Task: estimate the LDA result for ordered BaPbHfZr0.5Ti0.5O6 [Fmmm] (remark: doubtful: it includes the strain energy of another functional's geometry).
Answer: formation energy -3.18 eV/atom

Q: What does HSE06@PBE give for a gallium-on-indium substitution (GaIn) in ordered Zn0.5Cd0.5In2O4 [I-4m2] (on 1 of 8 sublattice sites)?
A: The calculated maximum bandgap in the neighbourhood of the Fermi energy is 2.629 eV and the calculated occupied-unoccupied gap is 2.629 eV.

Q: What does r²SCAN+rVV10 give for a sheet of rhombohedral CrCl3 [R-3] (1L)?
A: The mean NN distance is 2.345 Å, the geometric thickness (center to center of the outermost atoms) is 2.674 Å and the cell parameter a is 5.955 Å.

Task: estimate the PBE result for TiNbSi2 [Immm].
Answer: formation energy -0.46 eV/atom

Task: estimate the MACE-MPA-0 (machine-learned potential) result for a neutral barium vacancy defect (VBa) in B1 BaS (S-rich limit, 32-atom supercell).
Answer: formation energy 0.74 eV

Q: What does LDA give for GaBAl2As2Sb2 [Cm] (remark: doubtful: the gap is so narrow that the bands may be inverted)?
A: The directionally averaged hole effective mass (harmonic mean) is 0.127 m0.

Q: What does HSE06 give for a KScBr4(010) slab [Cmmm] (5.3 Å slab)?
A: The calculated VBM–CBM gap is 4.05 eV.

Task: estimate the PBEsol result for an AlB2-type ScB2(11-20) slab (10.9 Å slab) (remark: doubtful).
Answer: electronic density of states near the Fermi level (within about 0.2 eV) 0.371 states/eV per atom